First-principles data

monoclinic HfO2 in P21/c, Sc on Hf's site next to interstitial H / DFT (r2SCAN) / E$_{b}$ (Sc$_\text{Hf}$[−1] + H$_\text{i}$[+1] -> (Sc$_\text{Hf}$–H$_\text{i}$)[0], isolated defects minus complex) 0.49 eV / E$_{b}$ (Sc$_\text{Hf}$[−1] + H$_\text{i}$[−1] -> (Sc$_\text{Hf}$–H$_\text{i}$)[−2], isolated defects minus complex) -0.13 eV